r2SCAN on HSE06 geometries run on bixbyite In2O3 (Ia-3), interstitial O next to interstitial O, charge +1, spin 1/2, about C1 symmetry, nucleus: In with 5 O at 2.06 to 2.20 Å, 3.02 Å from the atom with the most spin finished: quadrupole coupling eQVzz/h of ¹¹⁵In = 192 MHz, net spin on the atom (in its Voronoi cell) = 0.003 electrons
PBEsol on HSE06 geometries run on monoclinic InGaZnO4 (IGZO) (P2/m), Au substitutional on Ga (Au(Ga)), Ga and Zn ordered in rows, charge +1, spin 1/2, about Cs symmetry, nucleus: In with 6 O at 2.13 to 2.23 Å, 4.85 Å from the atom with the most spin, mean of 2 alike (remark: the sign means little, as η is near 1) finished: quadrupole coupling eQVzz/h of ¹¹⁵In = 153 MHz